H at an interstitial site in amorphous In-Al-Zn oxide (In:Al:Zn = 3:1:2 at. ratio), net charge -1, hydroxide with In–O = 2.14 and 2.39 Å, Zn–O = 2.15 Å, shortest noncovalent H···O distance 2.43 Å by r2SCAN meta-GGA (remark: a learned potential made the glass; this method's wavenumbers just missed their lab check) → ν_O-H (harmonic) 3624 cm⁻¹, interatomic distance of the O–H bond 0.973 Å, net charge on H by Bader partitioning 0.58 e
interstitial H in amorphous In-W-Zn oxide (In:W:Zn = 3:1:2), charge +1, as a hydroxyl whose O is bonded to In at 2.16 Å, In at 2.16 Å, with the next O 2.0 Å from H by r2SCAN meta-GGA (remark: a learned potential made the glass; this method's wavenumbers just missed their lab check) → ν_O-H (harmonic) 3597 cm⁻¹, interatomic distance of the O–H bond 0.974 Å, net charge on H by Bader partitioning 0.61 e